Calculated properties

Formula, Symmetry, Theory, ΔEf [eV atom⁻¹]
tetragonal La4Co2PdAuC2, I4/mmm, DFT-r2SCAN, -0.48